Q: What does LAK on r2SCAN geometries give for a Zn atom (bonded to 4 O; 2.58 Å from the defect) at interstitial H (charge -1; as a hydroxyl; nearest metals Zn at 2.6 Å, In at 2.7 Å, Ga at 2.8 Å, In at 2.9 Å and In at 2.9 Å) in amorphous In-Ga-Zn-O (In:Ga:Zn = 5:1:6) (remark: such values missed their lab check; a learned potential made the glass; it may ionize in a larger cell; metals trap two of the electrons, and in HSE06 such forms are almost never as stable as charge +1)?
A: The ⁶⁷Zn quadrupole coupling C_Q (eQV_zz/h) is -19.4 MHz.

Q: What does r2SCAN molecular dynamics give for the tellurium recoil atom in Sb2Te3 (tetradymite structure, bonded to 6 Sb, 140-atom cell at 0 K, at r2SCAN+rVV10's lattice, kicked about 3° off [10-10], 36° from pointing at a bonded neighbour, on a line that passes 1.9 Å from the Sb atom 2.6 Å ahead, one trajectory after a recoil of 10.9 eV)?
A: The time of maximum E_pot is 185.7 fs, the recoil atom displacement at peak potential energy is 2.61 Å, the minimum Sb–Sb pair separation r_min attained in the simulation box is 3.56 Å, the closest approach between any antimony atom and any tellurium atom in the cell is 2.33 Å and the minimum Te–Te pair separation r_min attained in the simulation box is 2.72 Å.